Compound & Space group & Case & Method & Remark & Direct multiphonon hole capture cross-section at 300 K, charge state 0 [cm²] & Direct multiphonon hole capture cross-section at 150 K, charge state 0 [cm²] & Direct multiphonon hole capture cross-section at 450 K, charge state 0 [cm²] & Nonradiative hole capture coefficient at 300 K, direct multiphonon emission, for a centre initially in charge state 0 [cm³/s] & E_a of the hole-capture cross-section σ_p(T) around 300 K (initial charge state q = 0) [eV] \\
\hline
4H-SiC & P63mc & O_i–C_i center, spin magnetic moments of 1 and 0 μB in charge states +1 and 0, respectively & HSE06 + one-dimensional multiphonon theory & from an extrapolated curve; such values missed their lab check badly, and real capture can be far faster & 1.5e-18 & 1.1e-18 & 3.1e-18 & 1.4e-11 & 0.03 \\